Relaxed structures from a DFT study of RhSi (P213); B20 structure, in tension along [100]

They can include metastable forms, forms that only their symmetry keeps from distorting, and reference structures, such as a clean host or a free molecule. Many lattices were held, and may come from another functional.

The crystal (RhSi), relaxed in r2SCAN with its tensile strain held at 1% and its other strains free:
{"group": "P2_12_12_1", "cell": {"a": 4.666, "b": 4.667, "c": 4.729}, "sites": [["Rh", "4a", 0.1531, 0.152, 0.1525], ["Si", "4a", 0.1575, 0.3419, 0.6585]]}

The crystal (RhSi), relaxed in r2SCAN with its tensile strain held at 2.5% and its other strains free:
{"group": "P2_12_12_1", "cell": {"a": 4.644, "b": 4.645, "c": 4.799}, "sites": [["Rh", "4a", 0.1532, 0.1502, 0.1516], ["Si", "4a", 0.1567, 0.3425, 0.6599]]}

The crystal (RhSi), relaxed in r2SCAN with its tensile strain held at 5% and its other strains free:
{"group": "P2_12_12_1", "cell": {"a": 4.61, "b": 4.612, "c": 4.917}, "sites": [["Rh", "4a", 0.1055, 0.9017, 0.3974], ["Si", "4a", 0.0954, 0.4058, 0.5857]]}

The crystal (RhSi), relaxed in r2SCAN with its tensile strain held at 7.5% and its other strains free:
{"group": "P2_12_12_1", "cell": {"a": 4.582, "b": 4.589, "c": 5.034}, "sites": [["Rh", "4a", 0.1181, 0.8967, 0.387], ["Si", "4a", 0.1027, 0.406, 0.5741]]}

The crystal (RhSi), relaxed in r2SCAN with its tensile strain held at 3.75% and its other strains free:
{"group": "P2_12_12_1", "cell": {"a": 4.627, "b": 4.627, "c": 4.858}, "sites": [["Rh", "4a", 0.1019, 0.9028, 0.4001], ["Si", "4a", 0.0934, 0.4063, 0.5885]]}

The crystal (RhSi), relaxed in r2SCAN with its tensile strain held at 4.37% and its other strains free:
{"group": "P2_12_12_1", "cell": {"a": 4.618, "b": 4.619, "c": 4.887}, "sites": [["Rh", "4a", 0.1036, 0.9023, 0.3988], ["Si", "4a", 0.0943, 0.406, 0.5871]]}

The crystal (RhSi), relaxed in r2SCAN with its tensile strain held at 6.25% and its other strains free:
{"group": "P2_12_12_1", "cell": {"a": 4.594, "b": 4.6, "c": 4.975}, "sites": [["Rh", "4a", 0.1114, 0.8994, 0.3925], ["Si", "4a", 0.0987, 0.4058, 0.5802]]}

The crystal (RhSi), relaxed in r2SCAN with its tensile strain held at 5.42% and its other strains free:
{"group": "P2_12_12_1", "cell": {"a": 4.604, "b": 4.607, "c": 4.936}, "sites": [["Rh", "4a", 0.1073, 0.901, 0.3959], ["Si", "4a", 0.0963, 0.4058, 0.584]]}

The crystal (RhSi), relaxed in PBEsol with its tensile strain held at 1% and its other strains free:
{"group": "P2_12_12_1", "cell": {"a": 4.658, "b": 4.658, "c": 4.721}, "sites": [["Rh", "4a", 0.153, 0.152, 0.1524], ["Si", "4a", 0.1575, 0.3421, 0.6582]]}

The crystal (RhSi), relaxed in PBEsol with its tensile strain held at 2.5% and its other strains free:
{"group": "P2_12_12_1", "cell": {"a": 4.635, "b": 4.637, "c": 4.791}, "sites": [["Rh", "4a", 0.1532, 0.3496, 0.8484], ["Si", "4a", 0.1568, 0.1575, 0.3407]]}

The crystal (RhSi), relaxed in PBEsol with its tensile strain held at 5% and its other strains free:
{"group": "P2_12_12_1", "cell": {"a": 4.6, "b": 4.603, "c": 4.908}, "sites": [["Rh", "4a", 0.1521, 0.1454, 0.148], ["Si", "4a", 0.156, 0.3451, 0.6629]]}

The crystal (RhSi), relaxed in PBEsol with its tensile strain held at 7.5% and its other strains free:
{"group": "P2_12_12_1", "cell": {"a": 4.571, "b": 4.574, "c": 5.025}, "sites": [["Rh", "4a", 0.1489, 0.1356, 0.1403], ["Si", "4a", 0.1558, 0.3512, 0.6714]]}

The crystal (RhSi), relaxed in PBEsol with its tensile strain held at 6.25% and its other strains free:
{"group": "P2_12_12_1", "cell": {"a": 4.585, "b": 4.588, "c": 4.966}, "sites": [["Rh", "4a", 0.1508, 0.6411, 0.1446], ["Si", "4a", 0.1558, 0.8477, 0.6667]]}

The crystal (RhSi), relaxed in RPBE with its tensile strain held at 1% and its other strains free:
{"group": "P2_12_12_1", "cell": {"a": 4.723, "b": 4.723, "c": 4.787}, "sites": [["Rh", "4a", 0.1525, 0.1512, 0.1518], ["Si", "4a", 0.1577, 0.3419, 0.6588]]}

The crystal (RhSi), relaxed in RPBE with its tensile strain held at 2.5% and its other strains free:
{"group": "P2_12_12_1", "cell": {"a": 4.7, "b": 4.701, "c": 4.858}, "sites": [["Rh", "4a", 0.1526, 0.8509, 0.8493], ["Si", "4a", 0.1571, 0.6572, 0.3397]]}

The crystal (RhSi), relaxed in RPBE with its tensile strain held at 7.5% and its other strains free:
{"group": "P2_12_12_1", "cell": {"a": 4.641, "b": 4.647, "c": 5.095}, "sites": [["Rh", "4a", 0.1442, 0.1278, 0.6334], ["Si", "4a", 0.1572, 0.3536, 0.1771]]}

The crystal (RhSi), relaxed in RPBE with its tensile strain held at 3.75% and its other strains free:
{"group": "P2_12_12_1", "cell": {"a": 4.682, "b": 4.682, "c": 4.917}, "sites": [["Rh", "4a", 0.1518, 0.146, 0.1484], ["Si", "4a", 0.1568, 0.3442, 0.6625]]}

The crystal (RhSi), relaxed in RPBE with its tensile strain held at 4.37% and its other strains free:
{"group": "P2_12_12_1", "cell": {"a": 4.674, "b": 4.674, "c": 4.946}, "sites": [["Rh", "4a", 0.1062, 0.9011, 0.3967], ["Si", "4a", 0.0953, 0.4066, 0.5859]]}

The crystal (RhSi), relaxed in RPBE with its tensile strain held at 6.25% and its other strains free:
{"group": "P2_12_12_1", "cell": {"a": 4.654, "b": 4.654, "c": 5.036}, "sites": [["Rh", "4a", 0.1469, 0.3659, 0.8613], ["Si", "4a", 0.1569, 0.1497, 0.3282]]}

The crystal (RhSi), relaxed in RPBE with its tensile strain held at 5.63% and its other strains free:
{"group": "P2_12_12_1", "cell": {"a": 4.659, "b": 4.661, "c": 5.006}, "sites": [["Rh", "4a", 0.1123, 0.8986, 0.3918], ["Si", "4a", 0.0986, 0.4067, 0.5811]]}

The crystal (RhSi), relaxed in RPBE with its tensile strain held at 5% and its other strains free:
{"group": "P2_12_12_1", "cell": {"a": 4.666, "b": 4.667, "c": 4.976}, "sites": [["Rh", "4a", 0.109, 0.8998, 0.3944], ["Si", "4a", 0.0967, 0.4066, 0.5838]]}
